| Compound | Space group | Case | experiment | Functional | Remark | Result |
|---|---|---|---|---|---|---|
| MoW₂S₅Se | #8 | uniaxial strain ∥ [010]: +2%, transverse dimensions constant | - | GFN1-xTB (tight binding) | - | hole effective mass (harmonic mean over directions) 1.005 m_0 |
| LaYAl2O6 | I-42m | -1.5% biaxial strain in the (001) plane, other dimensions held | - | r²SCAN | doubtful | hole effective mass (harmonic mean over directions) 1.113 m_0 |
| CoNiF4 | Cmmm | - | - | mBJ | doubtful | hole effective mass (harmonic mean over directions) 6.512 m_0 |
| CaFCl | P4/nmm | -0.75% biaxial strain in the (001) plane | - | GGA-PBE | doubtful | hole effective mass (harmonic mean over directions) 5.572 m_0 |
| AlPO4 | I-4 | -1.5% biaxial strain in the (001) plane | - | LDA | doubtful | hole effective mass (harmonic mean over directions) 9.013 m_0 |
| Al2ScN3 | P3m1 | +1.5% uniaxial strain along [1-100] | - | GGA-PBEsol | - | hole effective mass (harmonic mean over directions) 2.121 m_0; total energy per atom referenced to zero strain 1.784 meV atom⁻¹; applied uniaxial stress (σ > 0 for tension) 3.304 GPa |
| ordered AlP₀.₇₅As₀.₂₅ | #38 | - | - | LDA | - | hole effective mass (harmonic mean over directions) 0.307 m_0; G_Hill 45.40 GPa; VRH Young's modulus 115.8 GPa |
| titanium dioxide | #181 | (0001) in-plane biaxial strain of -2% | unstrained TiO2 (anatase, I41/amd): hole mass 0.8 m_e (298 K) | GGA-PBEsol | doubtful | hole effective mass (harmonic mean over directions) 1.668 m_0 |
| lead tin titanium oxide (Pb₂SnTiO₆) | #99 | - | - | mBJ | - | hole effective mass (harmonic mean over directions) 0.833 m_0 |
| silver scandium aluminum oxide (Ag₆ScAl₅O₁₂) | #162 | - | - | r²SCAN | doubtful | hole effective mass (harmonic mean over directions) 4.410 m_0 |
| ordered Mg₀.₂₅Zn₀.₇₅S₀.₅Te₀.₅ | #156 | - | - | GGA-PBEsol | - | hole effective mass (harmonic mean over directions) 0.234 m_0 |
| silicon phosphide | - | freestanding sheet | - | GGA-PBEsol | - | hole effective mass (harmonic mean over directions) 0.371 m_0 |
| KAlGeO4 | P31c | - | - | r²SCAN | doubtful | hole effective mass (harmonic mean over directions) 2.221 m_0 |
| HfZrSn2Se8 | C2 | -2% biaxial strain in the (010) plane | - | r²SCAN | doubtful | hole effective mass (harmonic mean over directions) 0.697 m_0 |
| ordered W₀.₂₅Mo₀.₇₅S₂ | - | freestanding sheet | - | GGA-PBE | doubtful | hole effective mass (harmonic mean over directions) 2.796 m_0 |
| Y3NbO7 | Cmmm | - | - | GGA-PBE | - | hole effective mass (harmonic mean over directions) 1.545 m_0 |